First-principles data

| formula | symmetry | system | method | remark | result |
|---|---|---|---|---|---|
| H adatom on Ru(0001) precovered with 2.9 CH2CHCH2 per nm² | - | lateral cell area: 1.02 nm² | rev-vdW-DF2 | - | net Bader charge of the adsorbate -0.27 e; adsorption-induced work function shift Δφ 0.00 eV; ω_max of the adsorbate (harmonic) 1177 cm⁻¹ |
| MgZn7Se8 | F-43m | C substituting for Zn, ordered-alloy host, Wyckoff position 24g, coordinated by 4 Se atoms (mean bond length 2.46 Å) | HSE06 | - | emission FWHM at 300 K for hole capture in charge state 0 0.50 eV |
| the aqueous cleavage of the Si-O bond of Si(NH2)3-OSiH3 (a cluster model of silicon oxynitride) by H3PO4 with H3O⁺ | - | 3 further explicit waters, etchant at 1 mol/L, its parts already together, associative path | ωB97M-V/SMD//B3LYP-D4 | this method missed its lab check | ΔE(IM3, adduct) relative to separated reactants -244.9 kJ mol⁻¹; electronic energy of the fourth transition state relative to the separated reactants (Si-O breaks and H transfer) -168.4 kJ/mol; electronic energy of the product complex relative to the isolated reactants -184.9 kJ mol⁻¹ |
| a free-standing (100) film of 6 cation layers cut from polar orthorhombic (Pca21) Hf0.5Zr0.5O2 | - | polar axis c, Hf and Zr in alternate planes, 1×2 cell, bare, doped with 2 N for O and 1 O vacancy per 51 Å² cell, dopants in the second cation layer at the face with the lower vacuum level before doping | r2SCAN+rVV10 | not checked against measurements | average change in bond vectors upon doping, cation layer 1 counted from the side whose vacuum level is higher before doping 0.01 Å; average change in bond vectors upon doping, cation layer 2 counted from the side whose vacuum level is higher before doping 0.03 Å; average change in bond vectors upon doping, cation layer 3 counted from the side whose vacuum level is higher before doping 0.05 Å; average change in bond vectors upon doping, cation layer 4 counted from the side whose vacuum level is higher before doping 0.17 Å; average change in bond vectors upon doping, cation layer 5 counted from the side whose vacuum level is higher before doping 0.50 Å; average change in bond vectors upon doping, cation layer 6 counted from the side whose vacuum level is higher before doping 0.61 Å |
| θ-Al2O3 | C2/m | Pt migration by the interstitial mechanism, path: the lowest for long-range travel along one line, charge 0 | PBEsol | not checked against measurements | minimum eigenvalue of ΔP_ij = P_ij(saddle) − ⟨P_ij(ground state)⟩, averaged over orientations, P being the elastic dipole tensor (positive for expansion) -2.3 eV; second-largest eigenvalue of the migration dipole tensor P_sad − ⟨P_gs⟩, ground state averaged over its orientations, positive sign for dilation 1.0 eV; highest principal value of the activation elastic dipole tensor (saddle point minus orientation-averaged ground state, positive for expansion) 8.1 eV |
| rutile-type TiO2 with 1 Zn and 2 Sb substituted on the Ti sublattice per 16-formula-unit cell | - | space group P1, lowest-energy configuration sampled, fully relaxed at zero pressure, a ≤ b in the parent rutile frame | r2SCAN+rVV10 | not checked against measurements; the rutile cell can't hold a distortion that may lower it; functionals disagree on whether it's polar; the cell is polar, so this may be a frozen ferroelectric's response; its symmetry isn't settled; undoped rutile TiO2 comes out much too soft; includes local shifts around the defects | ionic polarisation using formal charges 4.8 μC cm⁻² |
| (100)-oriented HfF4 surface | - | reaction Hf* + en(g) → Hf(en)* (en = ethylenediamine) at a top Hf atom (originally bonded to 6 F), A = 1.52 nm² per surface cell | RPBE//r2SCAN+rVV10 | not checked against measurements | ligand-uptake reaction energy -1.26 eV |
| GaAs | - | As self-interstitial, spin magnetic moments of 0 and 1 μB in charge states +1 and 0, respectively, metastable in charge state +1 | HSE06 | such values missed their lab check | emission FWHM at 0 K for electron capture in charge state +1 0.12 eV; emission FWHM at 0 K for hole capture in charge state 0 0.11 eV |
| interfacial Al at coincident Ru(0001)/3C-SiC(111) (Si-terminated) | - | A = 0.76 nm² per solute, coincidence lattice of 4:3 surface meshes, azimuthal rotation 30°, SiC strained by 1.4% and 1.4% | r2SCAN | not checked against measurements; an idealized interface, with no sites tried inside the SiC; a lower, rearranged form on a fracture surface isn't counted; includes a transfer of charge that parted faces wouldn't have | solute free-surface segregation energy, SiC fracture surface vs bulk Ru substitutional site (negative if favourable) -0.57 eV |
| c-In2O3 | - | Br substituting for O, charge +2, spin 1/2, about C1 symmetry, nucleus: O with 4 In at 2.27 to 2.54 Å and 1 Br at 2.36 Å, with the most spin | r2SCAN on HSE06 geometries | - | ¹⁷O C_Q -9.11 MHz; spin density integrated over the atom's Voronoi cell 0.565 electrons |
| Ge diffusion along the coincidence interface between Cu (111) and the N-terminated (0001) face of WC-type TaN | - | periodic interface cell with 4:3 surface cells, 30° between the lattices, TaN strain -0.6% × -0.6% | r2SCAN | this method missed its lab check; an idealized interface | energy of substitutional Ge relative to the lowest-energy Ge configuration there 0.00 eV; excess energy of the Ge_Cu–V_Cu defect complex over the most favorable Ge state there 0.25 eV |
| Pd2Si | P-62m | Fe2P-type structure, in shear on (11-20) along [0001], other stresses relaxed | r2SCAN | - | bond distance r_Pd–Si (bond with the largest elongation, shear strain 12.2%) 3.057 Å; bond distance r_Pd–Si (bond with the largest elongation, shear strain 14%) 3.122 Å; bond distance r_Pd–Si (bond with the largest elongation, shear strain 15.1%) 3.168 Å; bond distance r_Pd–Si (bond with the largest elongation, shear strain 15.8%) 3.201 Å; bond distance r_Pd–Si (bond with the largest elongation, shear strain 16.2%) 3.233 Å; bond distance r_Pd–Si (bond with the largest elongation, shear strain 16.6%) 3.283 Å |
| short-circuited W(110)/Pca2_1-Hf0.5Zr0.5O2(001)/W(110) heterostructure | - | 8 cation layers thick, ordered cation sublattice, bcc W matched to the film's in-plane cell, single-domain model with abrupt interfaces, polarization taken relative to cubic fluorite, Mo-substituted first electrode plane at the top interface, polarization pointing toward that interface | r2SCAN+rVV10 | not checked against measurements | change in the top-interface n-type Schottky barrier height relative to the unmodified interface -0.43 eV |
| interfacial Ge in the Ir(111)/SiO2(0001) coincidence interface (crystalline SiO2, α-quartz structure, O-terminated) | - | A = 0.83 nm² per solute, coincidence lattice of 13:4 surface meshes, azimuthal rotation 13.9°, SiO2 strained by -0.4% and -0.4% | RPBE | the same calculation in r2SCAN missed its lab check; an idealized interface, with no sites tried inside the SiO2; the partner has distorted; may depend strongly on the coverage; the fracture surfaces are metastable; the bare oxygen-rich face may have a lower form | Rice-Wang change in work of separation per solute atom, solute on the Ir fracture surface (negative if embrittling) -0.21 eV |
| transition state of the gas-phase protolysis Ru(CH2CHCH2)2(cod) + N2H4 → Ru(CH2CHCH2)(NH2NH)(cod) + CH3CHCH2 | - | singlet path; cod: 1,5-cyclooctadiene | ωB97X-D3(BJ) | - | abs(ν_imag) 1104 cm⁻¹; total Hirshfeld charge of the reactant 1 fragment 0.03 e |
| monoclinic ZrO2 | P21/c | Ni on Zr's site, charge +1, spin 1/2, about C1 symmetry, nucleus: Zr with 7 O at 2.04 to 2.42 Å, 2.42 Å from the atom with the most spin | r2SCAN on HSE06 geometries | a lower, rearranged state exists | spin density integrated over the atom's Voronoi cell -0.010 electrons |
| bilayer of GaSe-type Ga2SSe (S-Ga-Ga-Se from the bottom) on GaS in AbbA BaaB stacking | - | stacking notation starts at the bottom, capitals mark anions, common in-plane lattice imposed on the layers | optB86b-vdW | not checked against measurements | calculated band gap E_g 1.95 eV |
| tetragonal HfO2:Mg,Mo (P42/nmc, 6.25% Mg and 6.25% Mo relative to all cations) | - | cell and ions relaxed to zero stress, single Hf28Mg2Mo2O64 SQS cell | r2SCAN | not checked against measurements; the tetragonal cell is distorted, and is tetragonal only on average | mean electronic dielectric constant 4.80 |
| Zr-doped Zn2SnO4 (P4122) with 6.25% of the Sn sites substituted (7.7×10²⁰ cm⁻³) | - | periodic dopants in charge state q = 0, undoped lattice parameters from r2SCAN, w/o SOC | r2SCAN | not checked against measurements | rms electron–defect scattering matrix element of the dopant multiplied by supercell volume Ω, for q = 0.63 Å⁻¹ at 1.11 eV from the conduction band edge 55 eV Å³ |
| reaction Al(hfac)(CH3)2* → Al(CH3)2* + hfac* on Al/Cu-terminated θ-CuAl2(101) | - | hfac: hexafluoroacetylacetonate | harmonic transition-state theory on RPBE//rev-vdW-DF2 | no saddle, and the path may rise further | log10 of the probability of reaction per surface impingement from the gas at 300 °C -13.8 |
| pristine MgO (100) facet | - | surface Mg atom (bonded to 3 O, and to Cl of the adsorbate; 0.4 Å above the adsorbate-free surface's top heavy atom) beside the adsorbed product of the step TiCl4 → TiCl3* + Cl*, coverage 0.71 × 10¹⁴ cm⁻² | r2SCAN ΔSCF on r2SCAN+rVV10 geometries | its lab check passed, but had no case like this; its calibration, in a metal, may not carry over; the product may have lower forms | Mg 2p3/2 binding energy (referenced to the vacuum level of the adsorbate-free surface, calibrated to one measured line) 53.66 eV |
| α-cristobalite SiO2(101) with 4.9 single silanols per nm² | - | band of the C-H stretch of CH bonded to two C and Hf (10 modes per cell) at the reacting site before the step O-Hf(C5H5)2Cl* + H2O → O-Hf(C5H5)2(OH)* + HCl (earlier: HfCp2Cl2 binds at O-H and loses Cl as HCl), 1.6 nm² cell | r2SCAN+rVV10 | - | bond length averaged over the stretching bonds 1.080 Å; Cartesian force constant of the bonded pair projected onto the bond axis 33.9 eV/Å² |
| reaction SiF3-OHf(OH)3 + HF2⁻ (aqueous Si–O cleavage, Hf silicate cluster model) | - | 3 additional explicit water molecules, 1 M etchant, associative pathway, not the lowest path found | PBE0-D3(BJ)/SMD//B3LYP-D4 | this method missed its lab check; the metal has fewer neighbors than in many solids, so may react far more easily than its film; the metal may hold too few waters; forms with a further bridge, which can be much lower, were left out | Gibbs free energy barrier at 25 °C (largest rise from the reactants or any preceding minimum) 51.5 kJ mol⁻¹ |
| amorphous In-Zn mixed oxide with a molar In-to-Zn ratio of 1:5 | - | O atom (of a hydroxyl; neighbours Zn at 1.99 Å (which has 4 O), Zn at 2.04 Å (4 O), Zn at 2.16 Å (5 O); H at 1.024 Å; 1.02 Å from the defect) at interstitial H (charge +1; as a hydroxyl; nearest metals Zn at 2.2 Å, Zn at 2.4 Å, Zn at 2.5 Å, Zn at 2.6 Å and Zn at 3.0 Å) | r2SCAN with a full core hole | such values missed their lab check; a learned potential made the glass; includes a lasting rearrangement of the glass | shift in the O K-edge absorption threshold with respect to the same atom without the defect 1.41 eV; shift of the intensity-weighted mean energy of the O K-edge absorption vs. the same atom with the defect absent 1.19 eV |